Computed values

1. VTiGe [Pmm2]: rSCAN density of states within about 0.2 eV of the Fermi level 0.675 states/eV per atom
2. Nb<sub>2</sub>N [Pnnm]: r²SCAN density of states within about 0.2 eV of the Fermi level 0.454 states/eV per atom, Drude plasma energy (mean over directions) 5.216 eV, resistivity times mean free path, ρλ (mean over directions) 10.51 10⁻¹⁶ Ω m²
3. Heusler InCo<sub>2</sub>Fe: r²SCAN density of states within about 0.2 eV of the Fermi level 0.677 states/eV per atom, mean Fermi velocity 3.595 10⁵ m/s, spin polarisation near the Fermi level -50.44 %, largest spin moment on one atom 3.066 μB
4. L12 InAg<sub>3</sub>, sheared by +3.38% between the [001] and [110] axes: HSE density of states within about 0.2 eV of the Fermi level 0.244 states/eV per atom, mean Fermi velocity 14.15 10⁵ m/s, shear stress 1.720 GPa